{"compound": "SrPtPb6", "space_group": "P4/mmm", "method": "MACE-MPA-0 (machine-learned potential)", "shear modulus (Hill average) [GPa]": 6.17, "Young's modulus (Hill average) [GPa]": 17.56, "elastic constant C11 [GPa]": 49.76, "elastic constant C12 [GPa]": 35.78, "elastic constant C13 [GPa]": 27.93, "elastic constant C33 [GPa]": 54.89}
{"compound": "silicon disulfide", "space_group": "P2_1/c", "system": "on the lattice of GeS2", "method": "TPSS", "calculated band gap [eV]": 2.99}